Calculated properties

When monoclinic ZnNa2PH(100) surface (P21/m) (6.0-Å-thick slab) is calculated with HSE06, the height difference between the highest and lowest nuclei in the film is 4.559 Å and the closest atom–atom distance is 1.731 Å. We ran HSE06 on trigonal RhLiRb2H6(11-20) surface (P-3m1) (5.9-Å-thick slab) and found that its height difference between the highest and lowest nuclei in the film is 4.611 Å and its closest atom–atom distance is 1.629 Å. We ran HSE06 on tetragonal NbNaK2Se4(100) surface (I-42m) (8.0-Å-thick slab) (remark: doubtful: the cells may differ in a second way, such as a distortion that only some of them made, so their differences needn't come from the stated change) and found that its height difference between the highest and lowest nuclei in the film is 6.987 Å and its closest atom–atom distance is 2.385 Å. When trigonal Mg2SrH6(11-20) surface (P-31m) (10.2-Å-thick slab) is calculated with HSE06, the height difference between the highest and lowest nuclei in the film is 9.399 Å and the closest atom–atom distance is 1.798 Å.